Relaxed structures from a DFT study of SiH2Cl2 adsorbed on fluorinated anatase TiO2(001), with 4.7 terminal F per nm²

They can include metastable forms and reference structures, such as a clean host or a free molecule. Learned potentials proposed many of the starting structures, and made any amorphous part.

A slab (Cl2F12H2O66SiTi36), relaxed in r2SCAN+rVV10 with the first 57 atoms held:
119
Lattice="11.3252 0 0 0 11.3252 0 0 0 31" pbc="T T F"
F 3.768 4.335 5.008
F 7.544 4.325 5
F 11.319 4.337 5.009
F 3.769 6.906 5.009
F 7.546 6.896 5.016
F 11.319 6.907 5.008
O 3.77 1.609 5.82
O 7.545 1.607 5.821
O 11.318 1.609 5.819
O 3.769 9.633 5.819
O 7.543 9.63 5.817
O 11.322 9.633 5.818
Ti 3.769 3.296 6.407
Ti 7.545 3.295 6.405
Ti 11.319 3.296 6.407
Ti 3.769 7.946 6.407
Ti 7.545 7.944 6.408
Ti 11.32 7.946 6.406
Ti 3.769 11.283 6.59
Ti 7.544 11.28 6.59
Ti 11.319 11.283 6.589
O 1.882 3.5 6.858
O 5.658 3.503 6.857
O 9.432 3.503 6.857
O 1.882 7.74 6.858
O 5.657 7.74 6.858
O 9.433 7.743 6.859
O 1.882 11.284 6.949
O 5.657 11.283 6.949
O 9.432 11.28 6.949
O 3.77 3.715 8.383
O 7.545 3.715 8.383
O 11.32 3.714 8.383
O 3.77 7.529 8.384
O 7.545 7.529 8.384
O 11.32 7.528 8.384
O 3.769 11.283 8.504
O 7.545 11.282 8.504
O 11.319 11.285 8.504
Ti 1.884 3.74 8.813
Ti 5.659 3.74 8.813
Ti 9.433 3.74 8.813
Ti 1.882 7.504 8.814
Ti 5.657 7.505 8.814
Ti 9.433 7.505 8.814
Ti 1.882 11.285 8.899
Ti 5.657 11.286 8.899
Ti 9.432 11.286 8.899
O 1.883 5.622 9.229
O 5.657 5.622 9.229
O 9.433 5.622 9.229
O 1.882 1.847 9.27
O 5.657 1.847 9.27
O 9.431 1.847 9.27
O 1.881 9.396 9.271
O 5.657 9.396 9.271
O 9.433 9.396 9.272
O 1.922 3.748 10.797
O 5.661 3.739 10.809
O 9.392 3.749 10.797
O 1.93 7.487 10.83
O 5.659 7.498 10.847
O 9.383 7.486 10.83
O 1.847 11.29 10.873
O 5.659 11.294 10.854
O 9.466 11.291 10.875
Ti 1.828 1.866 11.217
Ti 5.659 1.862 11.213
Ti 9.487 1.866 11.219
Ti 1.953 5.621 11.223
Ti 5.657 5.63 11.247
Ti 9.362 5.621 11.221
Ti 1.857 9.368 11.282
Ti 5.659 9.384 11.283
Ti 9.453 9.368 11.282
O 3.759 1.845 11.61
O 7.559 1.848 11.614
O 11.32 1.959 11.6
O 11.319 5.577 11.596
O 11.318 9.313 11.621
O 3.79 5.569 11.678
O 7.527 5.571 11.688
O 3.773 9.434 11.697
O 7.54 9.435 11.696
O 5.657 1.866 13.171
O 1.852 1.962 13.182
O 9.466 1.976 13.192
O 1.894 5.526 13.202
O 5.653 5.487 13.236
O 9.425 5.527 13.215
O 1.885 9.422 13.245
O 9.423 9.414 13.247
O 5.658 9.598 13.239
Ti 3.755 1.857 13.493
Ti 7.564 1.867 13.496
Ti 11.315 5.591 13.455
O 11.306 0.008 13.654
Ti 11.323 1.771 13.656
Ti 3.783 5.227 13.686
Ti 7.526 5.234 13.689
F 11.314 7.441 13.737
Ti 11.317 9.536 13.722
Ti 3.76 9.798 13.667
Ti 7.552 9.804 13.673
O 3.705 0.179 14.203
O 7.612 0.186 14.201
O 3.767 3.548 14.243
O 7.527 3.556 14.244
O 11.324 3.823 14.249
F 3.726 6.204 15.133
F 7.549 6.248 15.109
F 3.818 8.792 15.095
F 7.494 8.827 15.12
H 0.175 5.737 15.475
F 11.323 9.35 15.472
Si 0.112 4.226 15.862
Cl 0.108 1.678 16.009
H 1.38 4.1 16.585
Cl 9.724 4.303 16.947

A slab (Cl2F12H2O66SiTi36), relaxed in r2SCAN+rVV10 with the first 57 atoms held:
119
Lattice="11.3252 0 0 0 11.3252 0 0 0 31" pbc="T T F"
F 3.768 4.335 5.008
F 7.544 4.325 5
F 11.319 4.337 5.009
F 3.769 6.906 5.009
F 7.546 6.896 5.016
F 11.319 6.907 5.008
O 3.77 1.609 5.82
O 7.545 1.607 5.821
O 11.318 1.609 5.819
O 3.769 9.633 5.819
O 7.543 9.63 5.817
O 11.322 9.633 5.818
Ti 3.769 3.296 6.407
Ti 7.545 3.295 6.405
Ti 11.319 3.296 6.407
Ti 3.769 7.946 6.407
Ti 7.545 7.944 6.408
Ti 11.32 7.946 6.406
Ti 3.769 11.283 6.59
Ti 7.544 11.28 6.59
Ti 11.319 11.283 6.589
O 1.882 3.5 6.858
O 5.658 3.503 6.857
O 9.432 3.503 6.857
O 1.882 7.74 6.858
O 5.657 7.74 6.858
O 9.433 7.743 6.859
O 1.882 11.284 6.949
O 5.657 11.283 6.949
O 9.432 11.28 6.949
O 3.77 3.715 8.383
O 7.545 3.715 8.383
O 11.32 3.714 8.383
O 3.77 7.529 8.384
O 7.545 7.529 8.384
O 11.32 7.528 8.384
O 3.769 11.283 8.504
O 7.545 11.282 8.504
O 11.319 11.285 8.504
Ti 1.884 3.74 8.813
Ti 5.659 3.74 8.813
Ti 9.433 3.74 8.813
Ti 1.882 7.504 8.814
Ti 5.657 7.505 8.814
Ti 9.433 7.505 8.814
Ti 1.882 11.285 8.899
Ti 5.657 11.286 8.899
Ti 9.432 11.286 8.899
O 1.883 5.622 9.229
O 5.657 5.622 9.229
O 9.433 5.622 9.229
O 1.882 1.847 9.27
O 5.657 1.847 9.27
O 9.431 1.847 9.27
O 1.881 9.396 9.271
O 5.657 9.396 9.271
O 9.433 9.396 9.272
O 1.883 3.742 10.806
O 5.663 3.742 10.805
O 9.428 3.742 10.805
O 1.883 7.502 10.848
O 5.65 7.501 10.846
O 9.441 7.501 10.846
O 1.883 11.287 10.855
O 5.66 11.286 10.857
O 9.43 11.286 10.857
Ti 1.882 1.867 11.2
Ti 5.661 1.867 11.2
Ti 9.429 1.867 11.2
Ti 1.883 5.627 11.264
Ti 5.657 5.627 11.263
Ti 9.434 5.627 11.263
Ti 1.883 9.374 11.283
Ti 5.655 9.372 11.282
Ti 9.435 9.372 11.283
O 3.771 1.863 11.595
O 7.545 1.859 11.604
O 11.319 1.863 11.594
O 3.77 5.591 11.69
O 7.545 5.606 11.687
O 11.321 5.591 11.69
O 3.768 9.407 11.711
O 7.545 9.39 11.708
O 11.322 9.407 11.712
O 5.66 1.879 13.149
O 9.431 1.876 13.149
O 1.882 1.866 13.151
O 1.883 5.429 13.22
O 5.657 5.423 13.218
O 9.434 5.427 13.218
O 1.883 9.61 13.243
O 5.654 9.588 13.241
O 9.436 9.588 13.242
Ti 3.773 1.864 13.505
Ti 7.545 1.854 13.519
Ti 11.316 1.864 13.505
Ti 3.769 5.207 13.671
Ti 7.546 5.215 13.664
Ti 11.322 5.208 13.67
Ti 3.77 9.833 13.691
Ti 7.545 9.806 13.682
Ti 11.32 9.833 13.691
O 7.545 0.174 14.22
O 3.776 0.202 14.257
O 11.315 0.202 14.257
O 0.004 3.526 14.261
O 3.761 3.526 14.263
O 7.549 3.537 14.25
F 7.544 6.233 15.085
F 3.777 6.252 15.069
F 11.315 6.252 15.069
F 0.002 8.829 15.117
F 3.764 8.829 15.117
F 7.545 8.808 15.115
Cl 9.238 1.867 16.637
Cl 5.908 1.902 16.652
H 7.599 4.221 17.023
Si 7.586 2.804 17.413
H 7.59 2.588 18.868

A slab (Cl2F12H2O66SiTi36), relaxed in r2SCAN+rVV10 with the first 57 atoms held:
119
Lattice="11.3252 0 0 0 11.3252 0 0 0 31" pbc="T T F"
F 3.768 4.335 5.008
F 7.544 4.325 5
F 11.319 4.337 5.009
F 3.769 6.906 5.009
F 7.546 6.896 5.016
F 11.319 6.907 5.008
O 3.77 1.609 5.82
O 7.545 1.607 5.821
O 11.318 1.609 5.819
O 3.769 9.633 5.819
O 7.543 9.63 5.817
O 11.322 9.633 5.818
Ti 3.769 3.296 6.407
Ti 7.545 3.295 6.405
Ti 11.319 3.296 6.407
Ti 3.769 7.946 6.407
Ti 7.545 7.944 6.408
Ti 11.32 7.946 6.406
Ti 3.769 11.283 6.59
Ti 7.544 11.28 6.59
Ti 11.319 11.283 6.589
O 1.882 3.5 6.858
O 5.658 3.503 6.857
O 9.432 3.503 6.857
O 1.882 7.74 6.858
O 5.657 7.74 6.858
O 9.433 7.743 6.859
O 1.882 11.284 6.949
O 5.657 11.283 6.949
O 9.432 11.28 6.949
O 3.77 3.715 8.383
O 7.545 3.715 8.383
O 11.32 3.714 8.383
O 3.77 7.529 8.384
O 7.545 7.529 8.384
O 11.32 7.528 8.384
O 3.769 11.283 8.504
O 7.545 11.282 8.504
O 11.319 11.285 8.504
Ti 1.884 3.74 8.813
Ti 5.659 3.74 8.813
Ti 9.433 3.74 8.813
Ti 1.882 7.504 8.814
Ti 5.657 7.505 8.814
Ti 9.433 7.505 8.814
Ti 1.882 11.285 8.899
Ti 5.657 11.286 8.899
Ti 9.432 11.286 8.899
O 1.883 5.622 9.229
O 5.657 5.622 9.229
O 9.433 5.622 9.229
O 1.882 1.847 9.27
O 5.657 1.847 9.27
O 9.431 1.847 9.27
O 1.881 9.396 9.271
O 5.657 9.396 9.271
O 9.433 9.396 9.272
O 1.878 3.741 10.808
O 5.637 3.74 10.798
O 9.454 3.74 10.798
O 5.65 7.492 10.843
O 9.44 7.492 10.842
O 1.883 7.497 10.851
O 1.882 11.294 10.854
O 5.631 11.295 10.861
O 9.456 11.295 10.863
Ti 1.878 1.864 11.198
Ti 5.657 1.865 11.195
Ti 9.426 1.865 11.196
Ti 1.883 5.628 11.27
Ti 5.662 5.62 11.253
Ti 9.43 5.62 11.253
Ti 1.882 9.377 11.284
Ti 5.681 9.368 11.28
Ti 9.411 9.368 11.28
O 3.767 1.863 11.602
O 7.542 1.856 11.576
O 11.315 1.859 11.606
O 7.546 5.549 11.641
O 7.546 9.44 11.609
O 3.771 5.578 11.703
O 11.319 5.585 11.707
O 0.002 9.416 11.707
O 3.764 9.415 11.708
O 1.88 1.871 13.166
O 5.67 1.956 13.162
O 9.41 1.969 13.167
O 1.886 5.442 13.236
O 5.679 5.461 13.231
O 9.411 5.462 13.237
O 5.659 9.494 13.243
O 9.435 9.485 13.243
O 1.883 9.629 13.245
F 7.55 7.508 13.441
Ti 7.538 1.788 13.487
Ti 3.765 1.872 13.501
Ti 11.311 1.875 13.505
Ti 3.772 5.216 13.677
Ti 11.323 5.223 13.68
Ti 7.548 5.617 13.667
Ti 7.547 9.578 13.722
Ti 3.778 9.822 13.673
Ti 11.313 9.823 13.674
O 7.56 0.068 13.896
O 3.827 0.204 14.225
O 11.26 0.204 14.224
O 0.009 3.543 14.264
O 3.778 3.536 14.277
O 7.542 3.683 14.309
F 3.795 6.258 15.077
F 11.304 6.262 15.081
F 0.03 8.835 15.112
F 3.739 8.831 15.108
F 7.542 9.191 15.434
H 7.279 1.768 15.62
Si 7.433 3.259 15.901
Cl 7.497 6.088 15.889
H 6.239 3.655 16.649
Cl 9.166 3.327 16.947
